Simulation summary

With Stillinger-Weber (force field), we obtain for orthorhombic CdZnSeTe in Pmm2 a bulk elastic modulus of 56 GPa.
With DFT-HSE06, we obtain for tetragonal Rh2AgCu3 in P4/mmm a theoretical band-gap energy of 0.00 eV.
Calculations on monoclinic C6F4S4 in P21/c with PET-MAD-S 1.6+D3(BJ) (machine-learned potential) (remark: without LO-TO splitting) yield a maximum zone-center phonon frequency (no LO-TO splitting) of 1713 cm⁻¹.
With rVV10, we obtain for r-BN in R3m an electron band mass of 0.52 m0.
With PET-OMat-S (machine-learned potential), we obtain for tetragonal Ru8Ga in I4/mmm (remark: without LO-TO splitting) a maximum zone-center phonon frequency (no LO-TO splitting) of 232 cm⁻¹.
Calculations on monoclinic RbLiH2Br2Cl2 in C2 with DFT-PBEsol yield an electron band mass of 0.41 m0.
With DFT-PBEsol, we obtain for MgB4 in Pnma (+1.2% biaxial strain in the (100) plane) a theoretical band-gap energy of 0.31 eV.
With DFT-r2SCAN, we obtain for tetragonal AgCu2VSe4 in P-42m an atomic volume of 24.1 Å^3/atom.